First-principles data

Compound & Space group & Theory & Remark & Result \\
\hline
Mg7Pt2Au2 & I4/mmm & DFT-r2SCAN & - & formation energy from the elements -0.59 eV per atom \\
Tl$_{2}$TeS$_{3}$ & Pnma & DFT-r2SCAN & - & magnetization M 0.00 μB per atom \\
Ca2FeTeO6 & P21/c & r2SCAN+U & - & magnetization M 0.00 μB per atom \\
V$_{3}$MoO$_{4}$(PO$_{4}$)$_{4}$ & P2 & r2SCAN+rVV10 & the magnetic order is undecided & magnetization M 0.04 μB per atom \\